DFT results

Formula  Space group  System  Functional  Remark  Result
caesium aluminate(1 0 0) slab  I4/mmm  -  r²SCAN  -  surface energy 0.84 J/m²
InPS4  I-4  -  r²SCAN  -  shear modulus 13 GPa; Young's modulus 33 GPa
ZnBe2S3  Fdd2  -  HSE06  -  calculated least direct gap 4.10 eV
ScRhB2O6(10-14) slab  R-3  -  r²SCAN  -  surface energy 1.18 J/m²
Cs5SiBiAs2  Pnma  -  r²SCAN  -  volume 42.4 Å³ per atom
HgPtMg2  Fm-3m  -  r²SCAN  -  resistivity at 300 K 8.7 μΩ cm
PtK2H4  P4/mmm  -  PBE0  -  volume 18.2 Å³ per atom
TiRa2Si2O8  P4bm  temperature: 300  Boltzmann equation in r2SCAN  -  mean lattice thermal conductivity in r2SCAN at 300 K 1.56 W/(m K); lattice thermal conductivity in its worst direction at 300 K by the Boltzmann equation in r2SCAN 0.99 W/(m K); ratio of the best direction's lattice thermal conductivity to the worst's at 300 K by the Boltzmann equation in r2SCAN 1.87; mean width of the phonons, as a share of their frequency, at 300 K by the Boltzmann equation in r2SCAN 3.52 %; share of the lattice thermal conductivity that is tunnelling between modes at 300 K by the Boltzmann equation in r2SCAN 31.19 %
Na2PbNiO4  C2/c  temperature: 300  Boltzmann equation in the hybrid HSE06  -  mean width of the phonons, as a share of their frequency, at 300 K by the Boltzmann equation in HSE06 3.17 %; share of the lattice thermal conductivity that is tunnelling between modes at 300 K by the Boltzmann equation in HSE06 11.35 %
Mo2Hf2KRbCs2N8  Pca21  -  HSE06  -  volume 20.0 Å³ per atom
PdBa4Sb2  I-42d  -  r²SCAN  -  volume 39.5 Å³ per atom
Hf6CCl12  R-3  -  HSE06  -  calculated least direct gap 1.16 eV
AlIrTeO6  P42nm  (101) surface  r²SCAN  may be polar  surface energy 1.45 J/m²
CeBaN2  Cm  -  r²SCAN  -  density 6.77 g/cm³; cohesive energy 5.14 eV/atom
SnBeCs2Te4  C2/c  temperature: 300  Boltzmann equation in PET-MAD, on a structure that the potential relaxed and DFT didn't  -  share of the lattice thermal conductivity that is tunnelling between modes at 300 K by the Boltzmann equation in a learned potential 28.00 %; share of the heat-carrying phonons' scattering that is by four-phonon collisions at 300 K by the Boltzmann equation in a learned potential 9.9 %; free path beyond which half of the heat is carried at 300 K by the Boltzmann equation in a learned potential 16.5 nm; lattice thermal conductivity along a at 300 K by the Boltzmann equation in a learned potential 0.39 W/(m K); lattice thermal conductivity along b at 300 K by the Boltzmann equation in a learned potential 0.44 W/(m K); lattice thermal conductivity along c at 300 K by the Boltzmann equation in a learned potential 0.22 W/(m K)
Sr9O7  P-3m1  spin-orbit: if heavy  phonons alone in r2SCAN, at 300 K  -  phonon-limited resistivity at 300 K in r2SCAN, with any correction for spin-orbit coupling 64.27 μΩ cm; mean free path of electrons at 300 K in r2SCAN, with any correction for spin-orbit coupling 12.1 nm
Sc2TaB6  P6/mmm  (21-31) surface  r²SCAN  -  work function 3.67 eV
Ac2O3  C2/m  temperature: 300  HSE06  -  lattice thermal conductivity along c at 300 K by the Boltzmann equation in HSE06 1.29 W/(m K)
InBiSi2Te6  P312  -  r2SCAN+rVV10  -  shear modulus 14 GPa; Young's modulus 35 GPa
OsNiTa(2 1 0) slab  Pnma  NM calculation  r²SCAN  -  surface energy 2.66 J/m²
WAl2SiON4  P63mc  -  r2SCAN+rVV10  -  energy of formation -1.59 eV per atom
ordered Mg0.75Cd0.25Te2  R-3  -  HSEsol  without LO-TO splitting  top optical phonon 226 cm⁻¹
SnIn2BeAs2P2  Fmm2  -  r²SCAN  -  volume 23.9 Å³ per atom
Pb3As4O9  R3  -  HSE06  -  calculated least direct gap 3.94 eV; density 4.95 g/cm³